Computed values

With QSGW, we obtain for HfZr3O8 [I-42m] a least direct gap by QSGW of 7.49 eV.
Calculations on ilmenite sodium bismuthate with QSGW yield a least direct gap by QSGW of 4.37 eV.